compound	system	theory	remark	mean length of the bonds involved in the stretch [angstrom]	bond-projected interatomic force constant in Cartesian coordinates [eV/Å²]	hydrogen-to-oxygen distance in the hydrogen bond [angstrom]
hydroxylated α-cristobalite SiO2(101) (single silanols, 4.9 OH/nm²)	band of the O-H stretch of hydrogen-bonded OH bonded to Si (the higher in wavenumber of 2 such; one mode per cell) at the reacting site after the step Mg-O-H* + Hf(NMe2)4 → Mg-O-Hf(NMe2)3* + HNMe2 (earlier: MgCp2 binds at O-H and loses Cp as CpH, then H2O replaces the grafted group's Cp with OH, releasing CpH), 1.6 nm² cell	r2SCAN+rVV10	the product may have lower forms	0.973	45.4	2.19